| crystal | space group | functional | ΔEf [eV/atom] |
|---|---|---|---|
| tetragonal AlPdNi | P4/nmm | r²SCAN | -0.58 |
| triclinic Mo3Cu2Se4 | P-1 | r²SCAN | -0.46 |
| orthorhombic CeLiSi2 | Pnma | r²SCAN | -0.63 |
| orthorhombic Rh5SrSb3 | Cmcm | r²SCAN | -0.57 |
| rhombohedral Bi6AuPd | R-3 | r²SCAN+rVV10 | -0.03 |
| tetragonal BiZn2Rh5La2 | P4/mbm | r²SCAN | -0.60 |
| monoclinic MgSc3N | P2/m | r²SCAN | -0.84 |
| orthorhombic In2Zr3Hf3 | Pmmm | r²SCAN | -0.24 |
| triclinic Cs2ThS4H2 | P-1 | r²SCAN+rVV10 | -1.39 |
| monoclinic Pd3Te2Se2 | C2/m | r²SCAN | -0.28 |
| CuPdF5 | P1 | r²SCAN+U+rVV10 | -1.55 |
| triclinic Pu2NaF8 | P-1 | r²SCAN | -3.87 |
| triclinic C4H4ON2S | P-1 | r²SCAN+rVV10 | -0.24 |
| hexagonal GaAg2Mg3Y3 | P-62m | r²SCAN | -0.35 |
| monoclinic HfAg2Te3 | P21/m | r²SCAN+rVV10 | -0.47 |
| orthorhombic Pt4Ca3As4 | Pmmm | r²SCAN | -0.99 |